At the r2SCANh, of the electrons alone, at long wavelengths level, triclinic HgZn4Si5As10 [P1] shows a birefringence magnitude of 0.018 and a refr. index of 3.289.
At the r2SCAN meta-GGA level, Sr4CdSi7 [P3m1] shows a ΔEf of -0.4 eV/atom.